DFT results

We ran GGA-PBEsol on the band of the O-H stretch of weakly hydrogen-bonded OH bonded to Si (the lower in wavenumber of 2 such; one mode per cell) at the reacting site before the step O-H* + Hf(NEt2)4 → O-Hf(NEt2)3* + HNEt2 on α-cristobalite SiO2(101) slab bearing 4.9 single silanols (≡Si-OH) per square nanometer of surface (1.6 nm² surface cell) (remark: not checked against measurements; rough, from few k-points) and found that its sum of the two in-plane components of the infrared intensity per cell is 540 km/mol. When the band of the scissor of CH2 bonded to two C (one mode per cell) at the reacting site after the step O-H* + Ru(EtCp)(dmpd) → O-Ru(EtCp)* + Hdmpd (dmpd = 2,4-dimethylpentadienyl) on HfO2(-111) (monoclinic, hydroxylated, terminal OH 2.3/nm², bridging OH 2.3/nm²) (1.3 nm² surface cell) is calculated with r2SCAN+rVV10 (remark: not checked against measurements; the product may have lower forms), the IR intensity per cell with the field normal to the surface is 1.1 km/mol. We ran GGA-PBEsol on the band of the antisymmetric C-H stretch of CH3 bonded to Ga (4 modes per cell) at the reacting site before the step O-GaMe2* + H2O → O-GaMe(OH)* + CH4 (earlier: GaMe3 binds at O-H and loses Me as CH4) on amorphous InGaZnO4 surface model (OH coverage = 6.9 nm⁻²) (1.2 nm² surface cell) (remark: not checked against measurements; one small patch, and a learned potential made the glass; noisy force constants; rough, from few k-points) and found that its sum of the two in-plane components of the infrared intensity per cell is 25 km/mol. We ran r2SCAN+rVV10 on the band of the Si-N stretch of NH2 bonded to Si (mixed with the rock of CH3 bonded to Si; one mode per cell) at the reacting site after the step N-H* + SiMe3Cl → N-SiMe3* + HCl on β-Si3N4(0001) with 6.0 NH2 and 6.0 NH per nm² (1.5 nm² cell) (remark: not checked against measurements; the product may have lower forms) and found that its IR intensity per cell with the field normal to the surface is 9.4 km/mol. We ran r2SCAN+rVV10 on the band of the in-plane vibration of H bonded to three Ru (the lower in wavenumber of 2 such; one mode per cell) at the reacting site after the step SiHMe3 → SiMe3* + H* on clean Ru(0001) surface (1.0 nm² surface cell) (remark: not checked against measurements; the product may have lower forms) and found that its IR intensity per cell with the field normal to the surface is 0.3 km/mol. We ran GGA-PBEsol on the band of the O-C stretch of CH3 bonded to O (mixed with the symmetric Hf-O stretch of O bonded to C and Hf; the higher in wavenumber of 2 such; one mode per cell) at the reacting site after the step Si-H* + Hf(OMe)4 → Si-Hf(OMe)3* + MeOH on Si(100)-(2×1) with the dangling bond of each dimer atom saturated by H (1.2 nm² surface cell) (remark: not checked against measurements; the product may have lower forms; rough, from few k-points) and found that its sum of the two in-plane components of the infrared intensity per cell is 13 km/mol. When the band of the O-H stretch of hydrogen-bonded OH bonded to Si (2 modes per cell) at the reacting site after the step O-H* + MoO2Cl2 → O-MoO2Cl* + HCl on Si0.5Ge0.5(100) with OH at each dimer's Si site and H at its Ge site, arranged on alternate sides of the dimer row (1.2 nm² surface cell) is calculated with r2SCAN+rVV10 (remark: not checked against measurements; one random arrangement of the alloy; the product may have lower forms), the IR intensity per cell with the field normal to the surface is 41 km/mol. When the band of the scissor of PH2 bonded to Si (one mode per cell) at the reacting site after the step PH3(g) → PH2* + H* (at the two atoms of one dimer (bare Si and bare Si)) on adsorbate-free Si0.75Ge0.25(001)-2×1 (2.4 nm² surface cell) is calculated with r2SCAN+rVV10 (remark: not checked against measurements; the product may have lower forms), the IR intensity per cell with the field normal to the surface is 2.5 km/mol. When the band of the symmetric Mo-C stretch of CH3 bonded to three Mo (one mode per cell) at the reacting site after the step AlMe2(OiPr) → AlMe(OiPr)* + Me* on clean Mo(110) surface (1.1 nm² surface cell) is calculated with r2SCAN+rVV10 (remark: not checked against measurements; the product may have lower forms), the IR intensity per cell with the field normal to the surface is 0.2 km/mol. We ran GGA-PBEsol on the band of the antisymmetric Ga-N stretch of NH bonded to three Ga (11 modes per cell) on GaN(10-10), with one F on each top Ga and one H on each top N (1.0 nm² cell) (remark: not checked against measurements; less sure, as it couples to atoms that were held; rough, from few k-points) and found that its sum of the two in-plane components of the infrared intensity per cell is 1100 km/mol. We ran rev-vdW-DF2 on the band of the symmetric C-H stretch of CH3 bonded to Si (2 modes per cell) at the reacting site after the step SiMe3* → SiMe2* + Me* (earlier: SiMe3(NMe2) dissociates at its bond to NMe2) on clean Ir(111) surface (1.0 nm² surface cell) (remark: not checked against measurements; the product may have lower forms) and found that its IR intensity per cell with the field normal to the surface is 3.3 km/mol. We ran rev-vdW-DF2 on the band of the Si-H stretch of SiH bonded to two Ge and Si (2 modes per cell) at the reacting site before the step H* + H* → H2(g) (at the two atoms of one dimer (Si-H and Si-H)) on otherwise clean Si0.25Ge0.75(001)-2×1 (2.5 nm² cell) (remark: not checked against measurements) and found that its IR intensity per cell with the field normal to the surface is 32 km/mol. When the band of the Al-N stretch of NH2 bonded to Al and Hf (mixed with the antisymmetric Al-N stretch of NH bonded to three Al; one mode per cell) at the reacting site after the step N-H* + HfCl4 → N-HfCl3* + HCl on (10-10) surface of AlN with one NH2 group bonded to each outermost aluminum and one hydrogen atom to each outermost nitrogen (0.9 nm² surface cell) is calculated with r2SCAN+rVV10 (remark: not checked against measurements; noisy force constants; the product may have lower forms), the IR intensity per cell with the field normal to the surface is 9.4 km/mol. We ran rev-vdW-DF2 on the band of the scissor of CH2 bonded to C and two Rh (mixed with the antisymmetric deformation of CH3 bonded to C; one mode per cell) at the reacting site before the step Et* + H* → C2H6 (earlier: C2H6 dissociates at a bond to H) on bare Rh(111) (1.0 nm² cell) (remark: not checked against measurements) and found that its IR intensity per cell with the field normal to the surface is 0.1 km/mol. We ran GGA-PBEsol on the band of the umbrella of CH3 bonded to C (one mode per cell) at the reacting site after the step EtSH → SEt* + H* (EtSH dissociates at a bond to H) on clean Co(0001) surface (0.8 nm² surface cell) (remark: not checked against measurements; the product may have lower forms) and found that its IR intensity per cell with the field normal to the surface is 0.0 km/mol. When the band of the symmetric C-H stretch of CH2 bonded to C and Zn (one mode per cell) at the reacting site after the step O-SiMe3* + ZnEt2 → O-ZnEt* + SiMe3Et (earlier: SiMe3(NMe2) binds at O-H and loses NMe2 as HNMe2) on hydroxylated α-Al2O3(0001) slab bearing 15.3 bridging OH per square nanometer of surface (1.4 nm² surface cell) is calculated with GGA-PBEsol (remark: not checked against measurements; another conformer than in r2SCAN+rVV10; the product may have lower forms; rough, from few k-points), the sum of the two in-plane components of the infrared intensity per cell is 8.3 km/mol. We ran GGA-PBEsol on the band of the rock of SH2 bonded to Zn (mixed with the wag of SH2 bonded to Zn; the lower in wavenumber of 2 such; one mode per cell) at the reacting site after the step S-H* + HfCl4 → S-HfCl3* + HCl on (110) face of zinc-blende ZnS covered with one H2S per outermost zinc atom, with one in three molecules dissociated into SH and H (1.2 nm² surface cell) (remark: not checked against measurements; the product may have lower forms) and found that its IR intensity per cell with the field normal to the surface is 0.2 km/mol. We ran GGA-PBEsol on the band of the antisymmetric deformation of CH3 bonded to Si (mixed with the antisymmetric deformation of CH3 bonded to N; umbrella of CH3 bonded to N; 7 modes per cell) at the reacting site after the step SiMe3(NMe2) → SiMe3* + NMe2* on bare (110) surface of GaAs (1.4 nm² surface cell) (remark: not checked against measurements; the product may have lower forms) and found that its IR intensity per cell with the field normal to the surface is 5.0 km/mol.